| Formula | System | Method | Remark | Fermi level, counted upwards from the conduction band minimum, at which the ion takes two electrons and parts into a neutral O vacancy and a distant ion (charge +1) [eV] |
|---|---|---|---|---|
| F occupying the oxygen site in underdense a-InGaZnO<sub>4</sub> (ρ = 4.75 g cm⁻³) | at an O site with original In–O bond lengths of 2.11, 2.14 and 2.26 Å | r2SCAN | a learned potential made the glass; not checked against measurements; one site in one model | 0.43 |